Simulation summary

compound, case, functional, remark, result
freestanding (101)-oriented tetragonal Hf0.5Zr0.5O2 (P42/nmc) thin film with a thickness of 8 cation layers, "indexed on a 3.6 × 3.6 × 5.2 Å cell, Hf and Zr in alternate planes, in-plane lattice relaxed, with areas as cut, bare", r2SCAN+rVV10, not checked against measurements, "d_7,8 (cation layers numbered from the higher-E_vac surface) 2.966 angstrom"
a free-standing (011) film of 8 cation layers cut from polar orthorhombic (Pca21) HfO2, "polar axis c, at +1.5% biaxial strain, bare", r2SCAN+rVV10, not checked against measurements; it may have no barrier to the lower form; only metastable, "cation-plane spacing d(7–8), numbered inwards from the face at the positive end of the polarisation 1.400 angstrom"